Calculated properties

HfNi4Au (F-43m); DFT (PBEsol) (remark: without LO-TO splitting); highest zone-center phonon: 384 cm⁻¹